DFT results

r²SCAN gives a self-localized electron in beta-strontium cyanamide (remark: no self-trapped carrier was found) a polaron stabilization energy of 0.00 eV.
r²SCAN predicts that a self-trapped hole polaron in CaZnOS (calcium zinc oxysulfide) (space group P6₃mc, hexagonal) (remark: no self-trapped carrier was found) has a polaron stabilization energy of 0.00 eV.
r²SCAN predicts that a self-localized electron in CuBaSeF (space group P4/nmm, tetragonal) (remark: no self-trapped carrier was found) has a polaron stabilization energy of 0.00 eV.
r²SCAN predicts that a self-trapped hole polaron in CdCuAgSiS₄ (space group I-4, tetragonal) (remark: no self-trapped carrier was found) has a polaron stabilization energy of 0.00 eV.
r²SCAN gives a self-trapped hole polaron in InSiO₃ (space group P-31m, trigonal) a polaron stabilization energy of 0.32 eV, an energy level above the valence band maximum of 1.31 eV and a lattice deformation energy of 0.99 eV.
r²SCAN+rVV10 predicts that a self-trapped hole polaron in Zn₂TeSe (space group P3m1, trigonal) (remark: no self-trapped carrier was found) has a polaron stabilization energy of 0.00 eV.
r²SCAN+rVV10 predicts that a self-trapped hole polaron in Mg₂BrCl₃ (space group R-3m, rhombohedral) has a polaron stabilization energy of 0.65 eV, an energy level above the valence band maximum of 1.85 eV, a lattice deformation energy of 1.20 eV and a hopping barrier of 0.45 eV.
r²SCAN predicts that a self-trapped hole polaron in PbSb2O6-type calcium metaantimonate has a polaron stabilization energy of 0.76 eV, an energy level above the valence band maximum of 1.98 eV, a lattice deformation energy of 1.22 eV and a hopping barrier of 0.21 eV.